DFT results

Within rev-vdW-DF2//r2SCAN+rVV10, the reaction Al* + 3 F* + CH3OH(g) → Al vacancy + AlF2(OCH3)(g) + HF(g) at a top Al atom (originally bonded to 3 F and 3 O) on fluorinated (0001)-oriented alpha-phase Al$_{2}$O$_{3}$, fluorine areal density 10.2×10¹⁴ cm⁻² (in a rebuilt form of the surface, 1.37 nm² cell) (remark: r2SCAN+rVV10 missed its lab check on which materials etch; the surface has many rebuilt forms, and lower ones may exist) is found to have an energy of the overall reaction per atom removed of 4.54 eV.